First-principles data

initially bare rutile TiO2(110), after replacing 3.5 O per nm² by S, reaction O(surface) + 1/2 S2(g) → S(surface) + 1/2 O2(g), 1.15 nm² cell; HSE06//r²SCAN+rVV10 (remark: not checked against measurements; sensitive to the slab's thickness); mean reaction energy (from zero up to this coverage): 2.30 eV
ruthenium (10-10) surface, bare before adsorption, with 8.7 × 10¹⁴ Cl atoms/cm² adsorbed, reaction 1/2 Cl2(g) → Cl(surface), 0.92 nm² surface cell; r²SCAN+rVV10 (remark: this method missed its lab check; r2SCAN+rVV10's magnetism here may be an artefact); mean reaction energy (from zero up to this coverage): -2.60 eV; mean reaction energy (from 6.5 per nm² up to this coverage): -2.36 eV
initially bare rutile GeO2(110), after replacing 0.9 O per nm² by 2 Br each, reaction O(surface) + Br2(g) → 2 Br(surface) + 1/2 O2(g), 1.07 nm² cell; RPBE//r²SCAN+rVV10 (remark: not checked against measurements; sensitive to the slab's thickness); mean reaction energy (from zero up to this coverage): 0.96 eV
H-terminated Ge(111) (one H per top Ge atom) with 3.2 H per nm² additionally adsorbed, reaction H(g) → H(surface), 1.25 nm² surface cell; r²SCAN+rVV10 (remark: this method missed its lab check on metals; a rebuilt layer, which a real surface needn't reach); mean reaction energy (from zero up to this coverage): -2.07 eV
fluorinated m-HfO2(001) (7.6 bridging F nm⁻²) after exchange of 1.9 O nm⁻² for 2 F apiece, reaction O(surface) + F2(g) → 2 F(surface) + 1/2 O2(g), 1.05 nm² surface cell; RPBE//r²SCAN+rVV10 (remark: not checked against measurements; a rebuilt layer, which a real surface needn't reach; the starting surface has a lower form); mean reaction energy (from zero up to this coverage): -4.37 eV
(2×1) O/W(110) surface (1/2 ML O in 3-fold hollows) with an additional 7.1 adsorbed F per nm², reaction HF(g) → F(surface) + 1/2 H2(g), 1.13 nm² surface cell; r²SCAN+rVV10 (remark: this method missed its lab check; a rebuilt layer, which a real surface needn't reach); mean reaction energy (from zero up to this coverage): -1.13 eV
initially bare Co(0001), after adsorbing 4.8 H per nm², reaction H(g) → H(surface), 0.63 nm² cell; RPBE//r²SCAN+rVV10 (remark: r2SCAN+rVV10 missed its lab check); mean reaction energy (from zero up to this coverage): -2.66 eV
hydroxylated tetragonal SrTiO3(001) (SrO termination, reconstructed) with Sr-Sr bridging OH and lattice OH, after replacing 0.8 OH per nm² with Cl, reaction OH(surface) + HCl(g) → Cl(surface) + H2O(g), 1.21 nm² surface cell; RPBE//r²SCAN+rVV10 (remark: not checked against measurements); mean reaction energy (from zero up to this coverage): -1.05 eV
cubic TaN(100) + 7.8 F/nm² (adsorbed on the bare surface), reaction HF(g) → F(surface) + 1/2 H2(g), 0.77 nm² surface cell; r²SCAN+rVV10 (remark: not checked against measurements; r2SCAN+rVV10's magnetism here may be an artefact; the starting surface has a lower form); mean reaction energy (from zero up to this coverage): -1.96 eV
rearranged form of bare monoclinic ZrO2(001), after replacing 0.9 O per nm² by S, reaction O(surface) + H2S(g) → S(surface) + H2O(g), 1.07 nm² surface cell; r²SCAN+rVV10 (remark: not checked against measurements); mean reaction energy (from zero up to this coverage): -0.37 eV
initially bare 4H-SiC(11-20) after adsorption of 7.5 S per nm², reaction H2S(g) → S(surface) + H2(g), 1.07 nm² surface cell; (RPA+rSE)@PBEsol//r²SCAN+rVV10 (remark: r2SCAN+rVV10 missed its lab check on metals); mean reaction energy (from zero up to this coverage): -1.44 eV
AlN(0001) carrying 0.75 F per outermost Al atom, with 6.0 N/nm² each replaced by 3 F, reaction N(surface) + 3/2 F2(g) → 3 F(surface) + 1/2 N2(g), 1.00 nm² surface cell; RPBE//r²SCAN+rVV10 (remark: not checked against measurements; a rebuilt layer, which a real surface needn't reach; the polar slab has an unscreened field); mean reaction energy (from zero up to this coverage): -10.50 eV
initially bare β-Si3N4(10-10), after adsorbing 1.5 H per nm², reaction 1/2 H2(g) → H(surface), 1.32 nm² cell; r²SCAN+rVV10 (remark: not checked against measurements); mean reaction energy (from zero up to this coverage): -1.63 eV
I-covered Si(100) at 3.4 I atoms/nm², starting from the clean p(2×2) buckled-dimer surface, reaction 1/2 I2(g) → I(surface), 1.18 nm² surface cell; r²SCAN+rVV10 (remark: this method missed its lab check on metals); mean reaction energy (from zero up to this coverage): -2.04 eV; mean reaction energy (from 1.7 per nm² up to this coverage): -2.04 eV
C54-type TiSi2(001), clean and reconstructed, after I adsorption at 11.5 nm⁻², reaction 1/2 I2(g) → I(surface), 1.57 nm² surface cell; rev-vdW-DF2//r²SCAN+rVV10 (remark: not checked against measurements; a rebuilt layer, which a real surface needn't reach); mean reaction energy (from zero up to this coverage): -1.20 eV; mean reaction energy (from 7.7 per nm² up to this coverage): -0.50 eV
initially bare ZrN(100), after replacing 7.2 N per nm² by O, reaction N(surface) + H2O(g) + 1/2 H2(g) → O(surface) + NH3(g), 0.84 nm² cell; rev-vdW-DF2//r²SCAN+rVV10 (remark: not checked against measurements); mean reaction energy (from zero up to this coverage): -0.07 eV; mean reaction energy (from 4.8 per nm² up to this coverage): 0.34 eV